Simulation summary

the gas-phase dissociative electron attachment e⁻ + SiH2=NH → SiHNH + H⁻, parent molecule: silanimine by B2GP-PLYP-D3(BJ)//ωB97X-D3(BJ) (remark: not checked against measurements) -> thermochemical threshold energy at 0 K 2.85 eV
gas-phase dissociative ionization e⁻ + ZnMe(NC4H8) → ZnMe⁺ + NC4H8 + 2 e⁻, ligand: pyrrolidino by r2SCAN-D4//ωB97X-D3(BJ) (remark: not checked against measurements) -> thermochemical threshold energy at 0 K 10.14 eV
the gas-phase dissociative ionization e⁻ + GeMe(vinyl) → Ge(vinyl)⁺ + CH3 + 2 e⁻ by CCSD(T)//ωB97X-D3(BJ) (remark: not checked against measurements) -> thermochemical threshold energy at 0 K 9.64 eV
the gas-phase dissociative ionization e⁻ + AlH(OH)2 → Al(OH)2 + H⁺ + 2 e⁻ by CCSD(T)//ωB97X-D3(BJ) (remark: not checked against measurements) -> thermochemical threshold energy at 0 K 17.28 eV
electron-attachment-induced fragmentation of vapor-phase RuOF3 into RuOF2⁻ and neutral F by B2GP-PLYP-D3(BJ)//ωB97X-D3(BJ) (remark: not checked against measurements; spin-contaminated) -> thermochemical threshold energy at 0 K 0.57 eV
the gas-phase dissociative ionization e⁻ + FeS → Fe⁺ + S + 2 e⁻ by B2GP-PLYP-D3(BJ)//ωB97X-D3(BJ) (remark: not checked against measurements; a ground state's spin is unsure) -> thermochemical threshold energy at 0 K 10.64 eV
gas-phase ion-pair formation e⁻ + SiHMeCl → SiHMe⁺ + Cl⁻ + e⁻ by CCSD(T)//ωB97X-D3(BJ) (remark: not checked against measurements) -> thermochemical threshold energy at 0 K 8.55 eV
gas-phase dissociative electron attachment e⁻ + Mo(O)MeCl → MoOCl⁻ + CH3 by B2GP-PLYP-D3(BJ)//ωB97X-D3(BJ) (remark: not checked against measurements; a ground state's spin is unsure) -> thermochemical threshold energy at 0 K 1.35 eV
ionizing collision of an electron with a free GeOBr molecule producing GeBr + O⁺ + 2e by B2GP-PLYP-D3(BJ)//ωB97X-D3(BJ) (remark: not checked against measurements) -> thermochemical threshold energy at 0 K 17.58 eV
dissociative attachment process e + PCl2 → Cl⁻ + PCl in the gas phase by CCSD(T)//ωB97X-D3(BJ) (remark: not checked against measurements) -> thermochemical threshold energy at 0 K -0.30 eV
gas-phase reaction e + Al(OH) → OH⁺ + Al + 2e by CCSD(T)//ωB97X-D3(BJ) (remark: not checked against measurements) -> thermochemical threshold energy at 0 K 18.55 eV
the gas-phase ion-pair formation e⁻ + B(NCO)3 → B(NCO)2⁺ + NCO⁻ + e⁻ by r2SCAN-D4//ωB97X-D3(BJ) (remark: not checked against measurements) -> thermochemical threshold energy at 0 K 8.81 eV